Calculated properties

[transition-state theory on rev-vdW-DF2//r2SCAN+rVV10] bare TiN(100), reaction HBpin → C6H12BO2* + H* (by C-H scission, on the surface's metal atoms; HBpin = pinacolborane), 1.16 nm² cell, gas at 10 Pa (remark: this method missed its lab check on sticking probabilities; assumes that the H is carried off; with estimated vibrations): log10 of the net rate per site in s⁻¹ at 150 °C, ignoring competing reactions = -10.9, log10 of the net rate per site in s⁻¹ at 250 °C, ignoring competing reactions = -7.3, log10 of the net rate per site in s⁻¹ at 350 °C, ignoring competing reactions = -6.4, log10 of the net rate per site in s⁻¹ at 450 °C, ignoring competing reactions = -5.7
[transition-state theory on r2SCAN+rVV10] amorphous HfO2 with 6.7 OH/nm², reaction O-H* + Ru(tmm)(CO)3 → O-Ru(CO)3(tmm·H)* (Ru(tmm)(CO)3 = tricarbonyl(trimethylenemethane)ruthenium) at a full inhibitor layer of (dimethylamino)trimethylsilane (bound by SiMe3(NMe2) + H* → SiC3H9* + C2H7N; 2.5 per nm²), cell footprint 1.19 nm², gas pressure set to 10 Pa (remark: not checked against measurements; from a constrained structure, not a true saddle; one patch of a glass that a learned potential made; the product can fall back, so it assumes a further step that takes 1 s; with estimated vibrations): log10 of the net rate per site in s⁻¹ at 150 °C, ignoring competing reactions = -21.2, log10 of the net rate per site in s⁻¹ at 250 °C, ignoring competing reactions = -19.9, log10 of the net rate per site in s⁻¹ at 350 °C, ignoring competing reactions = -19.0
[transition-state theory on rev-vdW-DF2//r2SCAN+rVV10] amorphous SiO2 with 4.1 OH/nm², reaction Mo(CO)6 → Mo(CO)5* + CO at a full inhibitor layer of butylphosphonic acid (bound by BuPO3H2 + OH* → PC4H10O3* + H2O; 3.4 per nm²), cell footprint 1.45 nm², gas pressure set to 10 Pa (remark: not checked against measurements; from a constrained structure, not a true saddle; one patch of a glass that a learned potential made; the slab has a lower form; with estimated vibrations): log10 of the net rate per site in s⁻¹ at 150 °C, ignoring competing reactions = -24.9, log10 of the net rate per site in s⁻¹ at 250 °C, ignoring competing reactions = -20.3, log10 of the net rate per site in s⁻¹ at 350 °C, ignoring competing reactions = -17.1
[transition-state theory on rev-vdW-DF2//r2SCAN+rVV10] clean Ru(0001), reaction Ru(tmm)(CO)3 → C7H5O3Ru* + H* (by C-H scission; Ru(tmm)(CO)3 = tricarbonyl(trimethylenemethane)ruthenium) at a full inhibitor layer of benzenethiol (bound by PhSH → C6H5* + S* + ½ H2; 1.9 per nm²), cell footprint 1.57 nm², gas pressure set to 10 Pa (remark: not checked against measurements; assumes that the H is carried off; the inhibitors move aside, over an unknown barrier; with estimated vibrations): log10 of the net rate per site in s⁻¹ at 150 °C, ignoring competing reactions = -15.0, log10 of the net rate per site in s⁻¹ at 250 °C, ignoring competing reactions = -12.4, log10 of the net rate per site in s⁻¹ at 350 °C, ignoring competing reactions = -10.5
[transition-state theory on optB88-vdW//r2SCAN+rVV10] amorphous Al2O3 with 7.2 OH/nm², reaction [C2H5O]* + Hf(NMe2)4 → NMe2* + [C2H5O]Hf(NMe2)3 (Hf(NMe2)4 = tetrakis(dimethylamido)hafnium) at a full inhibitor layer of ethanol (bound by EtOH + OH* → C2H5O* + H2O; 5.4 per nm²), cell footprint 1.11 nm², gas pressure set to 10 Pa (remark: not checked against measurements; from a constrained structure, not a true saddle; in the adsorbed product the ligand only bridges to the surface; one patch of a glass that a learned potential made; the products lie above the transition state; the separated products may be too high; the slab has a lower form; with estimated vibrations): log10 of the net rate per site in s⁻¹ at 150 °C, ignoring competing reactions = -8.1, log10 of the net rate per site in s⁻¹ at 250 °C, ignoring competing reactions = -7.3, log10 of the net rate per site in s⁻¹ at 350 °C, ignoring competing reactions = -7.0
[transition-state theory on HSE06-D3(BJ)//r2SCAN+rVV10] a-Si3N4 with 4.3 NH2/nm² and 4.3 NH/nm², reaction RuCpEt(CO)2 → Ru(C5H5)Et(CO)* + CO (RuCpEt(CO)2 = dicarbonyl(cyclopentadienyl)(ethyl)ruthenium) at a full inhibitor layer of acetylacetone (enol) (bound by Hacac + NH2* → C5H7O2* + NH3; 3.4 per nm²), cell footprint 1.16 nm², gas pressure set to 10 Pa (remark: not checked against measurements; a structure isn't fully relaxed; from a constrained structure, not a true saddle; its edge-sharing tetrahedra may be unusually reactive; one patch of a glass that a learned potential made; the final products' energy is unknown; the slab has a lower form; with estimated vibrations): log10 of the net rate per site in s⁻¹ at 150 °C, ignoring competing reactions = -85.4, log10 of the net rate per site in s⁻¹ at 250 °C, ignoring competing reactions = -69.2, log10 of the net rate per site in s⁻¹ at 350 °C, ignoring competing reactions = -58.2
[transition-state theory on r2SCAN+rVV10] clean W(110), reaction Zr(NMe2)4 → Zr(NMe2)3* + NMe2* (Zr(NMe2)4 = tetrakis(dimethylamido)zirconium) at a full inhibitor layer of butanethiol (bound by BuSH → C4H9* + S* + ½ H2; 2.7 per nm²), cell footprint 1.48 nm², gas pressure set to 10 Pa (remark: not checked against measurements; from a constrained structure, not a true saddle; the inhibitors move aside, over an unknown barrier; the product can fall back, so it assumes a further step that takes 1 s; the top may be a constrained point on the way into the layer; with estimated vibrations): log10 of the net rate per site in s⁻¹ at 150 °C, ignoring competing reactions = -14.3, log10 of the net rate per site in s⁻¹ at 250 °C, ignoring competing reactions = -15.5, log10 of the net rate per site in s⁻¹ at 350 °C, ignoring competing reactions = -16.3
[transition-state theory on rev-vdW-DF2//r2SCAN+rVV10] clean Mo(110), reaction [C6H5O]* + MoCl5 → Cl* + [C6H5O]MoCl4* at a full inhibitor layer of phenol (bound by phenol → C6H5O* + ½ H2; 2.6 per nm²), cell footprint 1.54 nm², gas pressure set to 10 Pa (remark: not checked against measurements; each molecule is taken to wait as the bound ion; the adsorbed precursor is ionized, so this holds only at about one per cell; the product can fall back, so it assumes a further step that takes 1 s; with estimated vibrations): log10 of the net rate per site in s⁻¹ at 250 °C, ignoring competing reactions = -11.4, log10 of the net rate per site in s⁻¹ at 400 °C, ignoring competing reactions = -12.0, log10 of the net rate per site in s⁻¹ at 550 °C, ignoring competing reactions = -12.4
[transition-state theory on optB88-vdW//r2SCAN+rVV10] bare Cu(111), reaction Hf(NMe2)4 → C8H23HfN4* + H* (by C-H scission; Hf(NMe2)4 = tetrakis(dimethylamido)hafnium) at a full inhibitor layer of acetylacetone (enol) (bound by Hacac → C5H7O2* + ½ H2; 2.7 per nm²), less one molecule per cell,, 1.48 nm² cell, gas at 10 Pa (remark: not checked against measurements; assumes that the H is carried off; no path to this product was searched; the inhibitors move aside, over an unknown barrier; with estimated vibrations): log10 of the net rate per site in s⁻¹ at 150 °C, ignoring competing reactions = -3.8, log10 of the net rate per site in s⁻¹ at 250 °C, ignoring competing reactions = -4.1, log10 of the net rate per site in s⁻¹ at 350 °C, ignoring competing reactions = -4.3
[transition-state theory on ωB97M-V//r2SCAN+rVV10] amorphous TiO2 with 4.1 OH/nm², reaction [C5H6N]* + Ru(tmm)(CO)3 → [C5H6N]Ru(tmm)(CO)2* + CO (Ru(tmm)(CO)3 = tricarbonyl(trimethylenemethane)ruthenium) at a full inhibitor layer of pyridine (bound by pyridine + H* → C5H6N*; 1.4 per nm²), cell footprint 1.46 nm², gas pressure set to 10 Pa (remark: not checked against measurements; a product has no bond to the surface, and might desorb; from a constrained structure, not a true saddle; one patch of a glass that a learned potential made; other bonds change too; the reference layer relaxed to a lower form; with estimated vibrations): log10 of the net rate per site in s⁻¹ at 150 °C, ignoring competing reactions = -19.7, log10 of the net rate per site in s⁻¹ at 250 °C, ignoring competing reactions = -16.0, log10 of the net rate per site in s⁻¹ at 350 °C, ignoring competing reactions = -13.4
[transition-state theory on ωB97M-V//r2SCAN+rVV10] amorphous Ta2O5 with 4.7 OH per nm², reaction O-[C3H9Si]* + HfCl4 → O-HfCl3* + [C3H9Si]Cl at a full inhibitor layer of (dimethylamino)trimethylsilane (bound by SiMe3(NMe2) + H* → SiC3H9* + C2H7N; 3.9 per nm²), 1.27 nm² cell, gas at 10 Pa (remark: not checked against measurements; a higher saddle may lie on the way; one patch of a glass that a learned potential made; the slab has a lower form; with estimated vibrations): log10 of the net rate per site in s⁻¹ at 150 °C, ignoring competing reactions = -24.8, log10 of the net rate per site in s⁻¹ at 250 °C, ignoring competing reactions = -20.1, log10 of the net rate per site in s⁻¹ at 350 °C, ignoring competing reactions = -17.0